First-principles data

At the HSE06-D3(BJ)//r2SCAN+rVV10 level, the reaction OH* + aniline → NHPh* + H2O on (-111) facet of monoclinic HfO2 bearing 2.3 terminal and 2.3 bridging hydroxyl (OH) groups per square nanometer (1.31 nm² surface unit cell) (remark: r2SCAN+rVV10 missed its lab check on barriers; a lower path may exist; an unconfirmed saddle) shows an activation barrier (from the adsorbed state) of 1.16 eV and a transition-state energy (relative to the separated reactants) of -0.60 eV.
According to r2SCAN+rVV10, the reaction GeH4(g) → GeH3* + H* (dissociative adsorption) at the two atoms of the upper terrace's last dimer (bare Si and bare Si) on otherwise H-covered Si(001)-2×1 with rebonded SB steps (4.73 nm² cell) (remark: this method missed its lab check on barriers) has an activation barrier (from the adsorbed state) of 0.24 eV, a transition-state energy (relative to the separated reactants) of 0.04 eV, a reverse barrier of 2.42 eV and an overall barrier (largest rise from any state to a later one) of 0.24 eV.
At the optB88-vdW//r2SCAN+rVV10 level, the reaction SiMe3(NMe2) → SiMe3* + NMe2* (SiMe3(NMe2) = (dimethylamino)trimethylsilane) on (0001)-oriented wurtzite ZnO with a hydroxyl-terminated surface carrying 5.6 bridged OH groups/nm² (1.08 nm² surface unit cell) (remark: r2SCAN+rVV10 missed its lab check on barriers; includes a rearrangement of the surface; the polar slab has an unscreened field; the saddle may be that of another motion) shows an activation barrier (from the adsorbed state) of 0.55 eV.
At the ωB97M-V//r2SCAN+rVV10 level, the reaction N-H* + AlMe2(OiPr) → N-AlMe2* + iPrOH (AlMe2(OiPr) = isopropoxodimethylaluminium) on amorphous Si3N4 with 4.3×10¹⁴ cm⁻² NH2 and 4.3×10¹⁴ cm⁻² NH (1.16 nm² surface unit cell) (remark: r2SCAN+rVV10 missed its lab check on barriers; a lower path may exist; its edge-sharing tetrahedra may be unusually reactive; one patch of a glass that a learned potential made; the slab has a lower form) shows an activation barrier (from the adsorbed state) of 0.82 eV and a transition-state energy (relative to the separated reactants) of -1.18 eV.
According to rev-vdW-DF2//r2SCAN+rVV10, the etch step (*Ge)(*GeH)(*Si)Si(OH) + H2O(g) + H2O(g) → (*Ge)(*GeH)Si(OH)2 + *SiH + H2O(g) (H2O breaking the Si-Si back bond, with a second H2O as the proton's relay) on dimerized Si0.5Ge0.5(100) with OH at the Si end and H at the Ge end of each dimer, on alternating sides of the row (attack on the 2.36 Å bond of Si, initial distances to O, Si, Ge and Ge of 1.66, 2.36, 2.40 and 2.47 Å respectively, 1.22 nm² slab cell) (remark: r2SCAN+rVV10 missed its lab check on barriers; one random arrangement of the alloy) has an activation barrier (from the adsorbed state) of 1.67 eV, a transition-state energy (relative to the separated reactants) of 0.36 eV and a reverse barrier (from the adsorbed products) of 1.34 eV.
According to RPBE//r2SCAN+rVV10, the etch step (*O)3Si(OH) + HF(g) + HF(g) → (*O)2SiF(OH) + *OH + HF(g) (HF breaking the Si-O back bond, with a second HF as the proton's relay) on hydroxylated (101) surface of α-cristobalite SiO2 with 4.9 single silanol groups nm⁻² (surface unit cell of 1.63 nm²) (remark: r2SCAN+rVV10 missed its lab check on barriers) has an activation barrier (from the adsorbed state) of 1.56 eV, a transition-state energy (relative to the separated reactants) of 0.78 eV and a reverse barrier (from the adsorbed products) of 0.44 eV.
At the ωB97M-V//r2SCAN+rVV10 level, the reaction O-H* + O-Zr(NEtMe)3* → (O)2Zr(NEtMe)2* + HNEtMe (later ligand exchange; following O-H* + Zr(NEtMe)4 → O-Zr(NEtMe)3* + HNEtMe; the grafted Zr is bonded to two O of the surface) on monoclinic ZrO2(-111) with a bridging hydroxyl coverage of 4.5 OH/nm² (surface cell area 1.33 nm²) (remark: r2SCAN+rVV10 missed its lab check on barriers) shows an activation barrier of 1.36 eV and a reverse barrier (from the adsorbed products) of 0.63 eV.
At the RPBE//r2SCAN+rVV10 level, the etch step (*Ge)(*GeH)2GeH + H2O(g) + H2O(g) → (*Ge)(*GeH)2Ge(OH) + H2(g) + H2O(g) (H2O replacing H, with a second H2O as the proton's relay) on slab of Ge(110) whose top-layer atoms are each capped with one H (1.36 nm² supercell) (remark: r2SCAN+rVV10 missed its lab check on barriers) shows an activation barrier (from the adsorbed state) of 1.87 eV, a transition-state energy (relative to the separated reactants) of 1.74 eV and a reverse barrier (from the adsorbed products) of 1.73 eV.